First-principles data

| Crystal | Space group | Case | Theory | Remark | Result |
|---|---|---|---|---|---|
| Zr2HfSiO8 | I-4, no. 82 | - | SevenNet-0 (machine-learned potential) | - | elastic stiffness coefficient c11 225.8 GPa; elastic stiffness coefficient c12 301.5 GPa; elastic stiffness coefficient c13 123.2 GPa; elastic stiffness coefficient c33 297.9 GPa; elastic stiffness coefficient c44 -4.20 GPa |
| NaBrF | I4/mmm | - | SevenNet-l3i5 (machine-learned potential) | doubtful: the cell is unstable against strain in DFT | elastic stiffness coefficient c11 50.93 GPa; elastic stiffness coefficient c12 5.14 GPa; elastic stiffness coefficient c13 12.43 GPa; elastic stiffness coefficient c33 69.13 GPa; elastic stiffness coefficient c44 -2.04 GPa |
| TaTiC | P3m1, no. 156 | - | DFT (r2SCAN) | doubtful: the cell is unstable against strain in DFT | elastic stiffness coefficient c11 427.5 GPa; elastic stiffness coefficient c12 109.5 GPa; elastic stiffness coefficient c13 89.01 GPa; elastic stiffness coefficient c33 414.0 GPa; elastic stiffness coefficient c44 -89.48 GPa |
| Nb2ScLaO8 | I-4, no. 82 | - | SevenNet-l3i5+D3(BJ) (machine-learned potential) | - | elastic stiffness coefficient c11 210.4 GPa; elastic stiffness coefficient c12 134.0 GPa; elastic stiffness coefficient c13 85.87 GPa; elastic stiffness coefficient c33 179.6 GPa; elastic stiffness coefficient c44 22.53 GPa |
| SnSr3Se | P3m1, no. 156 | - | MACE-MPA-0 (machine-learned potential) | - | elastic stiffness coefficient c11 11.65 GPa; elastic stiffness coefficient c12 39.36 GPa; elastic stiffness coefficient c13 2.80 GPa; elastic stiffness coefficient c33 19.15 GPa; elastic stiffness coefficient c44 -45.50 GPa |
| InBN2 | P3m1, no. 156 | - | PET-OMat-S (machine-learned potential) | doubtful: the cell is unstable against strain in DFT | elastic stiffness coefficient c11 -74.39 GPa; elastic stiffness coefficient c12 400.4 GPa; elastic stiffness coefficient c13 101.5 GPa; elastic stiffness coefficient c33 491.8 GPa; elastic stiffness coefficient c44 42.63 GPa |
| SnZnO2 | P4mm, no. 99 | - | SevenNet-0+D3(BJ) (machine-learned potential) | doubtful: it relaxed to a cell whose proportions differ from the given one's by over 8% | elastic stiffness coefficient c11 82.07 GPa; elastic stiffness coefficient c12 61.15 GPa; elastic stiffness coefficient c13 8.48 GPa; elastic stiffness coefficient c33 34.24 GPa; elastic stiffness coefficient c44 -3.54 GPa |
| ZnPbSSe | R3m, no. 160 | - | PET-OMAD-S (machine-learned potential) | - | elastic stiffness coefficient c11 68.00 GPa; elastic stiffness coefficient c12 31.17 GPa; elastic stiffness coefficient c13 17.23 GPa; elastic stiffness coefficient c33 48.51 GPa; elastic stiffness coefficient c44 -14.88 GPa |
| LiBr2F | P4/mmm, no. 123 | - | DFT (PBEsol) | doubtful: the cell is unstable against strain in DFT | elastic stiffness coefficient c11 67.83 GPa; elastic stiffness coefficient c12 -9.83 GPa; elastic stiffness coefficient c13 9.42 GPa; elastic stiffness coefficient c33 110.7 GPa; elastic stiffness coefficient c44 -10.72 GPa |
| TiPd | Pm-3m, no. 221 | in the CoTi lattice | MACE-MPA-0 (machine-learned potential) | - | elastic stiffness coefficient c11 216.8 GPa; elastic stiffness coefficient c12 361.2 GPa; elastic stiffness coefficient c44 112.1 GPa |
| L12 FePt3 | - | - | DFT (PBE) | not the ground state; doubtful | elastic stiffness coefficient c11 304.4 GPa; Poisson's ratio (Hill) 0.341; vL (polycrystal) 4.319 km/s |
| PbAgCoFe | F-43m, no. 216 | - | PET-OMat-S (machine-learned potential) | - | elastic stiffness coefficient c11 88.55 GPa; elastic stiffness coefficient c12 95.60 GPa; elastic stiffness coefficient c44 -69.31 GPa |